Computed values

compound & symmetry & case & method & calculated smallest direct gap [eV] & experimental value \\
\hline
SiCN₂ & Pmn2₁, orthorhombic & (001) in-plane biaxial strain of +1% & DFT-PBEsol & 2.114 & - \\
KLiCu₂Br₄ & I222, orthorhombic & - & HSEsol & 4.391 & - \\
CsCu₂F₃ & Immm, orthorhombic & - & GW (G₀W₀@r2SCAN) & 2.390 & - \\
chalcopyrite copper aluminum telluride & - & -2.4% biaxial strain parallel to (001), zero out-of-plane strain & M11 & 6.508 & unstrained CuAlTe2 (I-42d): band gap 2.06 eV \\